formula & space group & case & theory & remark & result \\
\hline
α-cristobalite SiO2(101) with 4.9 Si-H per nm² & - & recoil ejection of O from the surface, O recoil perpendicular to and away from the surface, site 1.34 Å below the outermost atom, 2 O–Si surface bonds, cell area 1.63 nm², 0 K & r²SCAN molecular dynamics & not checked against measurements & estimated outward kinetic energy of the ejected O atom after a recoil of 12.53 eV 0.18 eV; estimated outward kinetic energy of the ejected O atom after a recoil of 13.62 eV 1.85 eV \\
the reaction SiCl2F2* → SiClF2* + Cl* on Co/Si-terminated CoSi(100) & - & - & RPBE//rev-vdW-DF2 & DFT didn't follow the whole path & E$_{TS}$ − E(gas-phase reactant) 0.79 eV \\
gas-phase reaction ZnH(iPr) → ZnH2 + propene & - & - & CCSD(T)//PBE0-D3(BJ) & not checked against measurements & enthalpy of activation, ΔH‡, at T = 298 K for one step 181.8 kJ/mol \\
diamond cubic Si & Fd-3m & interstitial F next to interstitial O, charge -1, Cs symmetry, atom: the defect's F, with 1 Si as neighbours & DFT (r2SCAN) & - & highest single-atom vibrational wavenumber with all other atoms frozen 352 1/cm; second-highest vibrational wavenumber from the single-atom partial Hessian (all other atoms frozen) 282 1/cm; ν̃_E (softest axis, all other atoms fixed) 215 1/cm \\
HfZrO4 & Pc & Ga on Hf's site, polar orthorhombic phase, Hf and Zr in alternate (001) planes, charge -2, spin 1/2, about C1 symmetry, nucleus: O with 1 Ga at 1.99 Å and 2 Zr at 2.01 to 2.13 Å, 1.99 Å from the atom with the most spin & DD-PBE0 on HSE06 geometries & this charge is never the stable one & Fermi contact hyperfine coupling a$_{iso}$ of ¹⁷O -36.8 MHz; uniaxial hyperfine constant b of the oxygen-17 nucleus (A∥ = a + 2b) -4.85 MHz; ¹⁷O C$_Q$ -2.52 MHz; spin density integrated over the atom's Voronoi cell 0.035 electrons \\
amorphous In-Ga-Zn oxide (In:Ga:Zn = 1:3:6) & - & O atom (neighbours Zn at 1.86 Å (which has 3 O), Zn at 1.90 Å (4 O), Zn at 1.94 Å (4 O); 2.72 Å from the defect) at an O vacancy holding one H (charge -1; as H on metal; the missing O was bonded to 1 In, 1 Ga and 1 Zn; nearest metals Ga at 2.1 Å, Zn at 2.3 Å, Zn at 3.1 Å, In at 3.4 Å and Zn at 3.5 Å) & HSE06 ΔSCF on r²SCAN geometries & not checked against measurements; a learned potential made the glass; it may ionize in a larger cell; metals trap two of the electrons, and in HSE06 such forms are almost never as stable as charge +1; without the cell's charged background, about 0.2 eV higher per unit of positive charge & E$_B$(O 1s) − ⟨E$_B$(O 1s, defect-free film)⟩ -0.20 eV \\
reaction Ti(CH3NCH2)* → Ti* + CH3NCH2* on Si-terminated TiSi(210) (axes b < c < a) & - & - & harmonic transition-state theory on RPBE//rev-vdW-DF2 & - & log₁₀ of the forward rate constant k$_f$ (s⁻¹) at 200 °C -0.6; log₁₀ of the forward rate constant k$_f$ (s⁻¹) at 300 °C 1.8; log₁₀ of the forward rate constant k$_f$ (s⁻¹) at 400 °C 3.5; log10 k$_b$ (s⁻¹ per site, unit coverages) at 300 °C 10.1 \\
zinc blende AlAs & - & Co$_{\mathrm{Al}}$, -1 charge state with 3 unpaired e⁻ & DFT-PBEsol & - & isotropic on-site force constant of Co 9.7 eV/Å² \\
wurtzite ZnO & - & (0001) film at +2% biaxial strain, lowest unconstrained path found for polarization reversal in 48 formula units & HSE06 on r²SCAN+rVV10 geometries & - & calculated bandgap energy (at the transition state) 2.60 eV \\
zinc blende GaSb & - & B$_{\mathrm{Ga}}$, atoms exchanged with reservoirs of the pure elements & hybrid DFT (HSE06) & an unsure finite-size correction; not checked against measurements & defect formation energy with E$_F$ halfway between the VBM and CBM 1.84 eV; preferred defect charge q with the electron chemical potential at mid-gap 0.00 e; formation energy in the 0 charge state with the Fermi level at the valence band maximum 1.84 eV \\
polar orthorhombic (Pca21) ZrO2 with Gd on 12.5% of the cation sites and compensating vacancies on 3.12% of the O sites & - & (111) film at 0% biaxial strain, one quasi-random Zr28Gd4O62 cell, single domain, axis 1 the long one and 3 along the polarization as counted from fluorite & r²SCAN+rVV10 & not checked against measurements; a more distorted form of the stress-free polar phase is lower; functionals disagree widely & d$_{33}$,f along the film normal -0.42 pm/V \\
F-43m InP containing 3.1×10²⁰ cm⁻³ of Te_P defects (1.56% of P sites) & - & periodically repeated neutral impurity, at the pure host's r2SCAN+rVV10 lattice constants, SOC not included & DFT (r2SCAN) & not checked against measurements & change in VBM energy due to doping, with the host atom cores as reference -0.022 eV; VBM spectral weight 99 %; Te character of the VBM 1.1 %; E$_C$(doped) − E$_C$(undoped) with the host cores aligned -0.016 eV; remaining spectral weight at the bottom of the conduction band 99 %; proportion of the CBM wavefunction residing on Te 0.4 % \\
the reaction BF* → B* + F* on Mo(321) precovered with 23.4 B per nm² & - & 1.11 nm² cell & RPBE//rev-vdW-DF2 & the surface itself rearranges; the layer rearranges into a lower form than its reference; the layer has a lower arrangement that the search missed & reverse E$_a$ relative to isolated adsorbed products 0.58 eV \\
Si$_{40}$O$_{40}$N$_{18}$C$_{10}$H$_{14}$ model of amorphous SiOCN with 11 at.% hydrogen & - & reaction Si-N + H2O → Si-OH + H-N of one molecule with one Si-N bond, for one 1.73 Å bond taken as typical, with N (3-fold coordinated by Si, at 116° and 118° to the bond) displaced from the attacked Si (coordinated to 2 O, 1 N and 1 C) & PBE0-D3(BJ) on r²SCAN+rVV10 geometries & barely checked against measurements; the glass is a bond-switching model; probably about 0.2 eV too low, to judge by coupled cluster on molecules; the attacked bond doesn't fully break; a higher saddle may lie on the way & transition-state energy relative to the gas-phase molecule and pristine glass 1.59 eV; E$_{act}$ with respect to the molecule's most favorable state next to the bond 2.17 eV \\
Cu_2 on hydroxylated α-Al$_2$O$_3$(0001) (15.3 bridging OH nm⁻²) & - & adsorbed without reacting with the surface & HSE06+D3(BJ)//r²SCAN+rVV10 & the same calculation in r2SCAN+rVV10 missed its lab check; may include a change of the surface itself & energy of the heaped or upright form less the flat-lying form -0.90 eV \\
heavily gallium-doped 3C-SiC (F-43m, doping concentration 1.8×10²¹ cm⁻³, 3.7% Si-site substitution) & - & neutral dopants in a periodic supercell, undoped r2SCAN lattice parameters, without SOC & LAK on r²SCAN geometries & not checked against measurements & change in VBM energy due to doping, with the host atom cores as reference 0.216 eV; VBM spectral weight 75 %; Ga character of the VBM 7.7 %; E$_C$(doped) − E$_C$(undoped) with the host cores aligned 0.113 eV; remaining spectral weight at the bottom of the conduction band 98 %; proportion of the CBM wavefunction residing on Ga 2.4 % \\
an interstitial N2 molecule in amorphous In-Ga oxide (In:Ga = 1:5) & - & charge 0, as an N2 molecule, with N bonded to no metal, and N bonded to no metal & DFT (r2SCAN) & a learned potential made the glass & internuclear separation of the bonded N–N pair 1.093 Å; largest harmonic vibrational wavenumber with only the defect atoms free to move 2403 1/cm; mean Bader charge on those nitrogen atoms -0.04 e \\
IrSi & No. 62 & O$_{\mathrm{i}}$, lowest-energy site, O coordinated by 1 Si and 3 Ir & DFT (r2SCAN) & - & energy quantum of the softest of the three localised oxygen vibrations with the host held fixed 55 meV; intermediate ħω of the three localized O modes in a rigid host lattice 56 meV; energy of the highest of the three local vibrational modes of O in a frozen host lattice 82 meV \\
aqueous-phase [Si(C$_2$H$_4$NO$_2$)$_2$(OH)$_3$]− & - & trigonal bipyramidal, singlet, ligand bound by 2 amine N; ligand, in any protonation state: glycinate & ωB97M-V/SMD//B3LYP-D4 with 12 explicit outer waters & - & total IAO charge on the outer water molecules -0.45 e \\
gas-phase reaction SiCl3(CH2CH2CH3) + SiH(NH2)3 → SiHCl2(CH2CH2CH3) + SiCl(NH2)3 & - & second reactant: a molecular model of a hydride on nitride; surface modeled: silicon nitride & PW6B95-D3(BJ)//ωB97X-D3(BJ) & not checked against measurements & enthalpy of reaction at 298 K -17.5 kJ/mol \\
pseudomorphic nickel on silver (100) & - & - & RPBE & the same calculation in r2SCAN+rVV10 missed its lab check on wetting & ΔE per atom for adding monolayer 1 from unstrained bulk metal (< 0 for wetting) 1.22 eV; ΔE$_f$ (ML 2) per atom vs. unstrained bulk metal -0.11 eV; ΔE$_f$ (ML 3) per atom vs. unstrained bulk metal 0.14 eV; energy per unit area to cover the bare substrate with one monolayer taken from the bulk metal 2.21 J/m2; monolayer binding energy per adatom, relative to atoms in vacuum, for the first ML (> 0 if bound) 2.91 eV; energy change per atom on swapping the first monolayer with the substrate's outermost layer -0.65 eV \\
zirconium film strained to the in-plane lattice constant of bare MgO(100) & - & 3 monolayers & r²SCAN+rVV10 & - & work function 4.19 eV; shortest distance between the first layer and substrate O atoms 2.39 Å; absolute value of the Hirshfeld-projected spin moment per atom, top layer 0.36 Bohr magnetons; surface-layer d-band centre with respect to the Fermi level 1.61 eV \\
vapor-phase oxidative addition (OA) step Pt(CH$_3$)$_2$ + SiH$_2$Cl$_2$ → Pt(SiH$_2$Cl)(CH$_3$)$_2$Cl & - & - & ωB97X-D3(BJ) & - & Hirshfeld partial charge on Pt in the reaction product 0.41 e \\
polar o-ZrO$_2$ co-doped on the cation sublattice with Y (3.12%) and Nb (3.12%) & - & at zero stress, single quasirandom Zr$_{30}$YNbO$_{64}$ supercell without domain walls, tensor axes: 1 long axis, 3 along P (P = 0 in fluorite) & hybrid DFT (HSE06) & not checked against measurements & elastic constant C$_{44}$ 88 GPa; elastic constant C$_{55}$ 80 GPa; elastic constant C$_{66}$ 119 GPa \\